Simulation summary

At the r2SCAN meta-GGA level, LaAgPF [P4/nmm] shows a hole eff. mass (ab plane) of 0.25 m_0 and a m_h* along c of 4.0 m_0.

At the r2SCAN meta-GGA level, trigonal Ga1 O6 Pr1 Te1 [P-31c] shows a hole eff. mass (ab plane) of 6.6 m_0 and a m_h* along c of 4.0 m_0.

According to r2SCAN meta-GGA, RbPbClF2 [Cmcm] has a m_h* along c of 6.8 m_0, a hole effective mass along a of 14 m_0 and a hole effective mass along b of 30 m_0.

According to r2SCAN meta-GGA, monoclinic Bi2 Ca1 F8 [C2/m] has a m* of holes at 11° from the a-axis of 1.4 m_0, a hole effective mass along b of 2.2 m_0 and a hole effective mass at 11 degrees from the direction perpendicular to the ab plane of 4.7 m_0.

At the r2SCAN meta-GGA level, triclinic Ba1 F7 P1 [P-1] shows a hole effective mass along a of 1.2 m_0.

At the r2SCAN meta-GGA level, tetragonal Ac4 La1 N5 [I4] shows a hole eff. mass (ab plane) of 0.59 m_0 and a m_h* along c of 1.2 m_0.

According to r2SCAN meta-GGA, monoclinic H3 Pt1 Sr1 [C2/c] has a m* of holes at 7° from the a-axis of 0.53 m_0, a hole effective mass at 7 degrees from the direction perpendicular to the ab plane of 2.1 m_0 and a hole effective mass along b of 5.9 m_0.

According to r²SCAN+rVV10, triclinic C11H11BF2O3S [P-1] has a hole mass m_h at 10° off the b-axis of 4.0 m_0 and a hole effective mass m_h* at 19° from the (100) normal of 11 m_0.

According to r²SCAN+rVV10, monoclinic Ge4 Se6 Si1 [Cc] has a m* of holes at 7° from the a-axis of 0.44 m_0, a hole effective mass along b of 1.4 m_0 and a hole effective mass at 7 degrees from the direction perpendicular to the ab plane of 1.9 m_0.

At the r2SCAN meta-GGA level, orthorhombic F5 Ga1 Pd1 [Immm] shows a m_h* along c of 1.5 m_0, a hole effective mass along a of 3.0 m_0 and a hole effective mass along b of 3.5 m_0.

At the r²SCAN+U level, monoclinic Co1 Ge1 Li4 O6 [C2] shows a hole effective mass m_h* at 4° to the [101] axis of 1.4 m_0, a hole effective mass along b of 2.9 m_0 and a hole effective mass m_h* at 6° to the [10−1] axis of 21 m_0.

At the r²SCAN+rVV10 level, monoclinic Br4 Ca1 Eu1 [P2/m] shows a hole effective mass along b of 9.1 m_0.

According to r²SCAN+U+rVV10, monoclinic Cl6 H8 Mo1 N2 [C2/m] has a hole effective mass m_h* at 2° from the (100) normal of 10 m_0, a hole effective mass along b of 12 m_0 and a hole effective mass at 2° from the c axis of 12 m_0.

According to r²SCAN+rVV10, rhombohedral Cl6 Na2 Zr1 [R-3] has a hole eff. mass (ab plane) of 3.8 m_0 and a m_h* along c of 0.84 m_0.

According to r2SCAN meta-GGA, trigonal Fr1 N1 O2 [P3121] has a hole eff. mass (ab plane) of 5.6 m_0 and a m_h* along c of 4.5 m_0.

According to r²SCAN+rVV10, hexagonal Cs1 Tb1 Te2 [P63/mmc] has a hole eff. mass (ab plane) of 0.43 m_0.

At the r²SCAN+U level, BaGd2NiO5 [Immm] shows a hole effective mass along a of 0.75 m_0, a m_h* along c of 3.3 m_0 and a hole effective mass along b of 8.3 m_0.

At the r²SCAN+U level, MgMnGe2O6 [C2/c] shows a hole effective mass along b of 2.2 m_0 and a hole effective mass along a of 4.7 m_0.

According to r2SCAN meta-GGA, orthorhombic K2 O6 Si2 Zn1 [C2221] has a m_h* along c of 4.0 m_0, a hole effective mass along b of 6.7 m_0 and a hole effective mass along a of 13 m_0.

At the r²SCAN+rVV10 level, CuAsO4 [C2/m] shows a hole effective mass at 18° from the c axis of 2.4 m_0, a hole effective mass along b of 2.7 m_0 and a hole effective mass m_h* at 18° from the (100) normal of 12 m_0.

At the r2SCAN meta-GGA level, Sr2ScReO6 [P21/c] shows a m* of holes at 3° from the a-axis of 2.9 m_0, a hole effective mass along b of 4.4 m_0 and a hole effective mass at 3 degrees from the direction perpendicular to the ab plane of 39 m_0.

According to r²SCAN+rVV10, KAlH4P4O14 [P-1] has a hole effective mass m_h* at 9° to the [1−11] axis of 2.0 m_0, a hole effective mass m_h* at 26° from the (100) normal of 6.2 m_0 and a hole effective mass m_h* at 7° to the [111] axis of 31 m_0.

According to r2SCAN meta-GGA, Rb2CrTe3O12 [R-3m] has a hole eff. mass (ab plane) of 5.7 m_0 and a m_h* along c of 3.7 m_0.

According to r²SCAN+U, monoclinic Cu1 Li3 Ni2 O6 [C2/m] has a hole effective mass along b of 0.67 m_0 and a m_h* along c of 5.0 m_0.